[r2SCAN] a-InGaZnO (In:Ga:Zn = 3:1:1), In atom (neighbours O at 2.06, 2.07, 2.29, 2.40 and 2.49 Å; H at 1.83 Å; nearest metal Ga at 2.99 Å; 1.83 Å from the defect) at interstitial H (charge -1; as H on metal; nearest metals In at 1.8 Å, In at 2.3 Å, In at 2.7 Å, In at 3.0 Å and Ga at 3.2 Å) (remark: not checked against measurements; a learned potential made the glass; usually not the lowest form at this charge; without the cell's charged background, about 0.2 eV higher per unit of positive charge; with the core hole its sign may differ): initial-state In 1s core-level binding energy shift relative to the In average in the defect-free film = -0.04 eV, defect-induced initial-state shift in the In 1s binding energy of the same atom = -0.19 eV
[optB88-vdW//rev-vdW-DF2] CHCHCC* on Ir(100) (remark: the same calculation in rev-vdW-DF2 missed its lab check): E_f (vs. CH4(g), H2(g)) = 3.78 eV
[r2SCAN] V_O–2H cluster near the Al2O3/4H-SiC(0001) heterointerface, 0.8 Å deep in amorphous Al2O3 measured from interface 1, Al2O3 on the (0001) Si face of 4H-SiC (remark: one site in one model; a metastable level in HSE06; the passivant doesn't stay bonded at the defect; the same calculation in HSE06 missed its lab check): +4/+3 trap level above the valence band edge of 4H-SiC = 0.28 eV
[r2SCAN+rVV10] 4H-SiC(11-20) dosed from the pristine state to 0.9 adsorbed HBr per nm², 1.07 nm² slab cell (remark: this method missed its lab check on level shifts): change in vacuum level on surface modification, aligned to the potential in the slab interior = 0.10 eV
[HSE06 on r2SCAN geometries] a-InGaO (In:Ga = 1:1), O atom (bonded to 1 In and 2 Ga; 2.71 Å from the defect) at an O vacancy with one H 4.3 Å away (charge -1; as H on metal; the missing O was bonded to 1 In and 2 Ga; the metals nearest to the vacant site are Ga at 1.6 Å, Ga at 1.7 Å, In at 1.8 Å, Ga at 2.7 Å and Ga at 4.2 Å) (remark: such values missed their lab check; a learned potential made the glass; metals trap two of the electrons, and in HSE06 such forms are almost never as stable as charge +1): ¹⁷O NMR quadrupolar coupling parameter C_Q = 6.35 MHz
[r2SCAN-D4/SMD//B3LYP-D4] Ge–Si bond-breaking reaction in the etching of SiGe by aqueous OH⁻ with N(CH3)4⁺, modeled by the GeH(SiH3)(OH)-SiH3 cluster, 3 extra explicit H2O, [preassociated etchant] = 1 M, direct route, no adduct (remark: this method missed its lab check; the change with temperature is unreliable; ωB97M-V's barriers for Ge and SiGe are far above those from measured etch rates): log10 of the Eyring rate constant per bond (s⁻¹) at 80 °C and 1 M preassociated etchant = -1.8
[r2SCAN] a-InGaO (In:Ga = 1:2), Ga atom (bonded to 4 O at 1.85 to 1.88 Å), no defects, quench #5 (remark: such values missed their lab check; a learned potential made the glass): C_Q(⁷¹Ga) = -11.9 MHz, electric-field-gradient (EFG) asymmetry η = 0.32
[PBE0-D3(BJ)//ωB97X-D3(BJ)] gas-phase dissociative electron attachment e⁻ + CrCp(CO)(NO) → CrCp(NO)⁻ + CO (remark: not checked against measurements): thermochemical threshold at 0 K = 0.09 eV
[rev-vdW-DF2] surface reaction CH3NCH* → CH3N* + CH* over Al-terminated D0_23-ZrAl3(110) (remark: this method missed its lab check): activation energy from the adsorbed reactant = 0.86 eV
[r2SCAN ΔSCF on r2SCAN+rVV10 geometries] hydroxylated m-ZrO2(001) at a bridging OH coverage of 7.5 nm⁻², C atom (in C4H13HfN2O; bonded to 3 H and N; one of 4 alike) of the adsorbed product of the step O-Hf(NMe2)3* + H2O → O-Hf(NMe2)2(OH)* + HNMe2 (earlier: Hf(NMe2)4 binds at O-H and loses NMe2 as HNMe2), surface coverage 0.93 nm⁻² (remark: not checked against measurements; the product may have lower forms): C 1s binding-energy shift relative to gas-phase Hf(NMe2)4 (C bonded to 3 H and N), averaged over 8 atoms of this kind = -0.46 eV, initial-state component of the C 1s core-level shift (CLS) with respect to C bonded to 3 H and N in the free Hf(NMe2)4 molecule, averaged over the 8 such atoms = 0.39 eV, final-state part of the C 1s binding-energy shift vs. the mean of 8 C atoms bonded to 3 H and N in gas-phase Hf(NMe2)4 = -0.85 eV
[r2SCAN ΔSCF] hexagonal La2O3 in P-3m1, Hf on La's site next to a vacancy of La, charge -2, on the O site with 4 La at 2.37 to 2.45 Å, atom: O with 1 Hf at 2.09 Å and 3 La at 2.48 to 2.72 Å, 2.1 Å from the defect (remark: such values missed their lab check): O 1s core-level shift relative to the same site in the perfect crystal = 0.14 eV, O 1s core-level binding energy shift relative to the average over O sites in the perfect crystal = -0.12 eV, initial-state component of the oxygen 1s XPS chemical shift, referenced to the same crystallographic site in the defect-free host = -0.12 eV, final-state relaxation contribution to the O 1s BE shift from the perfect-lattice value at the same site = 0.26 eV
[r2SCAN] HfN in Fm-3m, free-standing 0.39 nm thick (111) film, 3 atomic layers, both faces Hf-terminated (remark: magnetic here, unlike the bulk, perhaps spuriously): maximum magnetic moment per atomic site = 0.26 Bohr magnetons, min. on-site moment μ_min (negative if antiparallel to μ_max) = 0.01 Bohr magnetons, signed sum of atomic magnetic moments in the 3-atom cell = 0.53 Bohr magnetons
[HSE06 on r2SCAN geometries] amorphous Ga2O3, Ga atom (bonded to 4 O at 1.84 to 1.89 Å) (the lower in coupling of 2 such), defect-free, quenched sample 7 (remark: such values missed their lab check; a learned potential made the glass): C_Q(⁷¹Ga) = -5.5 MHz
[PW6B95-D3(BJ)//ωB97X-D3(BJ)] vapor-phase conversion of WOF4 and GeH4 into WH(O)F3 and GeH3F by exchange of ligands (remark: not checked against measurements): enthalpy of reaction at 298 K = 78.3 kJ mol⁻¹
[LC-ωPBE-D3(BJ)/SMD//B3LYP-D4] neutral Si–O bond hydrolysis in SiF3–OSiF3 (SiO2 cluster model) in water, +3 explicit H2O, pure H2O, associative (remark: this method missed its lab check): relative Gibbs energy of the post-reaction complex (25 °C, separated reactants as zero) = -9.8 kJ mol⁻¹
[RPBE on r2SCAN geometries] RuAl in Pm-3m, Os migration by the vacancy mechanism, on Ru's site, paired with a vacancy of Ru, rich limits set by the pure elements or spontaneous vacancies, ignoring other compounds (remark: the same calculation in r2SCAN missed its lab check; diffusion in real samples may be far faster): Q with thermal equilibrium vacancies (Ru-rich limit) = 4.01 eV, Q with thermal equilibrium vacancies (Al-rich limit) = 2.74 eV
[HSE06] Si (silicon), aluminum-gold pair (Al(Si)–Au(Si)), charge 0, spin 1, about C3v symmetry, nucleus: Si with 4 Si at 2.36 to 2.37 Å, 5.78 Å from the atom with the most spin, mean of 3 alike (remark: the ground state is unsure; the isotropic part lacks core polarization): smallest-magnitude principal value of the ²⁹Si hyperfine tensor = -3.89 MHz, intermediate-magnitude principal value of the ²⁹Si hyperfine tensor = -4.05 MHz, largest-magnitude principal value of the ²⁹Si hyperfine tensor = -8.49 MHz
[ωB97X-D3(BJ)] the gas-phase protolysis WO(NH2)Cl3 + NH3 → WO(NH2)2Cl2 + HCl: distance between the W and Cl atoms of the reacting bond in the first reactant = 2.32 Å, first-reactant Mayer bond order for the W–Cl bond that undergoes reaction = 1.05, W Hirshfeld charge (first reactant) = 0.71 e, second reactant's reacting H–N bond length = 1.01 Å, BO_Mayer(H–N) of the reacting bond in reactant 2 = 1.00
[r2SCAN+rVV10] α-quartz SiO2(10-10) with 7.6 vicinal silanols per nm², after adsorbing 0.8 HF per nm², 1.31 nm² slab cell: mean Bader charge per added hydrogen atom bonded to 1 O = 0.59 e, mean H-O bond length for added H bonded to 1 O = 0.962 Å
[HSE06] bixbyite In2O3 in Ia-3, Mg on In's site next to Zn on In's site, charge -1, spin 1/2, on the In site with 6 O at a mean 2.18 Å and the In site with 6 O at a mean 2.19 Å, about C1 symmetry, nucleus: Mg with 6 O at 2.10 to 2.18 Å, part of the defect, 2.18 Å from the atom with the most spin (remark: this charge is never the stable one): magnesium-25 quadrupole coupling constant eQV_zz/h = 5.79 MHz, EFG asymmetry (V_xx − V_yy)/V_zz = 0.33, net spin within the atom's Voronoi cell = -0.005 electrons, spin-up minus spin-down s occupation in the atom's PAW sphere = -0.001 electrons, local p-channel spin population (PAW-sphere projection) = -0.001 electrons
[r2SCAN+rVV10] α-Al2O3(0001) hydroxylated to 15.3 bridging OH/nm², reaction O-H* + Al2Cl6 → O-Al2Cl5* + HCl (first ligand exchange), A_cell = 1.37 nm² (remark: not checked against measurements; other bonds change too): E(separated products) − E(separated reactants) = -2.03 eV, reaction energy ΔE_r before product desorption, referenced to the separated reactants = -2.72 eV, ΔE for desorption of the volatile product = 0.69 eV
[rev-vdW-DF2] reaction Rh(EtCp)(chd)* + O* → Rh(EtCp)* + cyclo[CH(O)CHCH2CH2CHCH]* on Rh(100), chd: 1,3-cyclohexadiene (remark: this method puts whole depositions too far uphill): reaction energy with each species adsorbed separately = -2.04 eV
[RPBE//rev-vdW-DF2] TaBr5/Al3Ta(110) (Al termination, CH3 precoverage 7.2 nm⁻²), slab cell with a surface area of 1.4 nm² (remark: the same calculation in rev-vdW-DF2 missed its lab check on clean surfaces; an adsorbed state may be short-lived; the layer has a lower arrangement that the search missed): binding energy to the surface (negative if bound) = 0.51 eV
[harmonic transition-state theory on r2SCAN+rVV10//rev-vdW-DF2] H elimination from Mo(N(CH3)2)4* to Mo(CH3NCH2)(N(CH3)2)3* + H* on the CO-covered (6.6 per nm²) (321) face of molybdenum, slab cell with a surface area of 1.67 nm² (remark: the same calculation in rev-vdW-DF2 missed its lab check on clean surfaces' barriers; the layer rearranges into a higher form than its reference, and a lower one may exist; may be too fast, as any rise to the separated fragments isn't counted): log10 of the rate constant of the forward reaction in s⁻¹ at 200 °C = 8.2, log10 of the rate constant of the forward reaction in s⁻¹ at 300 °C = 9.0, log10 of the rate constant of the forward reaction in s⁻¹ at 400 °C = 9.6